Calculations on the reaction Rh(cod)(Cp)* → Rh(Cp)* + cod* on Rh(211) precovered with 7.9 O per nm² (1.78 nm² cell, cod: 1,5-cyclooctadiene) with harmonic transition-state theory on rev-vdW-DF2 (remark: this method missed its lab check on clean surfaces' barriers; the surface itself rearranges; the layer rearranges into a higher form than its reference, and a lower one may exist; an adsorbate's ring lies on the surface, and has nearly left its metal; DFT didn't follow the whole path; may be too fast, as any rise to the separated fragments isn't counted) yield a log10 of the forward rate constant in s⁻¹ (200 °C) of 3.8, a log10 of the forward rate constant in s⁻¹ (300 °C) of 6.0 and a log10 of the forward rate constant in s⁻¹ (400 °C) of 7.5. Calculations on the etch step (*N)2(*NH)SiF + H2O(g) → (*N)2SiF(OH)···*NH2 (H2O adding across the Si-N back bond (to *NH)) on amorphous Si3N4 surface bearing 4.3 fluorine atoms and 4.3 NH groups per square nanometer (at the Si initially bonded to F (1.59 Å) and three N (1.69, 1.80 and 1.84 Å), 1.16 nm² cell) with r2SCAN+rVV10 (remark: one patch of a glass that a learned potential made; one site of one small amorphous model; the surface is metastable, as it has a lower form) yield a Hirshfeld charge of the reacting N atom (at the transition state) of -0.27 e, a Hirshfeld charge of the reacting O atom (at the transition state) of -0.23 e and a Hirshfeld charge of the reacting H atom (at the transition state) of 0.12 e. Calculations on La_i in amorphous Ir45Ta55 (largest interstitial voids as initial sites, relaxed, arithmetic mean over sites) with r2SCAN (remark: not checked against measurements; a learned potential made the glass) yield a solution energy (against bulk La) of 2.04 eV. With r2SCAN, we obtain for a Zn-site vacancy (V_{Zn}) in zinc-blende ZnSe in F-43m, no. 216 (total spin moment of 0 μB in the 0 charge state and 1 μB in the -1 charge state, with a metastable structure in the -1 charge state) (remark: the spin is unsure; one vibration describes it poorly; one charge would lose its carrier to a band; such values missed their lab check) an effective phonon energy (charge 0, along the 0/-1 configuration coordinate) of 21 meV, a Huang Rhys factor (charge -1, from the geometry of charge 0) of 93 and an effective phonon energy (charge -1, along the 0/-1 configuration coordinate) of 22 meV. With PBEsol, we obtain for polar o-Hf0.5Zr0.5O2 with 12.5% of the cations replaced by Eu and 3.12% of the O sites left vacant as compensation (fully relaxed, single Hf14Zr14Eu4O62 SQS) (remark: not checked against measurements) a lattice constant a of 5.261 Å, a lattice constant b of 5.083 Å and a lattice constant c of 5.132 Å. With HSE06, we obtain for a near-interface arsenic vacancy in the HfO2/In-terminated InAs(001) stack (8.1 Å into the InAs from interface 1, the upper cation-terminated (001) face of InAs against HfO2, site bonded to 4 In) (remark: one site in one model) a net spin moment (charge state -3) of 0.00 μB and a shortest distance across the vacancy, In-In (charge state -3) of 2.85 Å. Calculations on the surface reaction H2O(ads) + Cl(ads) → HCl(ads) + OH(ads) on Mo(110) bearing 8.9 preadsorbed Cl per nm² (A = 1.12 nm²) with rev-vdW-DF2 (remark: the layer rearranges into a higher form than its reference, and a lower one may exist) yield a O-H distance in the transition state (breaking bond) of 1.12 Å, a H-Cl distance in the transition state (forming bond) of 1.68 Å, a magnitude of the transition state's imaginary frequency (rigid slab) of 69 cm-1, a net Bader charge on the adsorbate in the transition state of -0.65 e and a zero-point correction to the forward barrier of -0.02 eV. Calculations on a single Ti adatom on Cu(110) with both in-plane lattice constants reduced by 3% with transition-state theory on PBEsol with r2SCAN+rVV10's prefactor (remark: not checked against measurements; the adatom is metastable, as it's lower once it enters or rearranges the surface; the prefactor is assumed, and may be tenfold off) yield a rate per path of exchange with a surface atom (25 °C) of 1.2e+11 s⁻¹.